DFT results

formula, case, functional, remark, oxygen-17 quadrupolar coupling C_Q [MHz]
amorphous InGaZnO4 (cooled at 3 K/ps), "O atom (bonded to 2 Ga and 1 Zn; 2.84 Å from the defect) at an O vacancy holding one H (charge +1; as H on metal; the missing O was bonded to 1 In, 1 Ga and 2 Zn; nearest metals Ga at 1.9 Å, Zn at 2.1 Å, Zn at 2.5 Å, In at 2.6 Å and Ga at 3.5 Å)", LAK on r²SCAN geometries, such values missed their lab check; a learned potential made the glass, 3.71
amorphous In-Ga-Zn oxide (In:Ga:Zn = 1:3:6), "O atom (bonded to 2 Ga and 1 Zn at 1.84 to 1.97 Å), defect-free, quenched sample 3", r²SCAN with semicore states, such values missed their lab check; a learned potential made the glass, 5.35